Crystal  Symmetry  Case  Functional  Remark  Result
NiMgO2  Pmmm  F dopant on an O site (next to 4 Mg and 2 Ni), 1 in 24  DFT-PBEsol  doubtful  total spin moment ms of the cell 0.001 μB; largest on-site spin moment 1.266 μB
Pd2Pt7NiCo2  I4mm  -  DFT (r2SCAN)  -  near-Fermi-level density of states (DOS, window half-width ≈ 0.4 eV) 1.067 states/eV per atom; spin polarization near the Fermi level -37.79 %; largest on-site spin moment 2.236 μB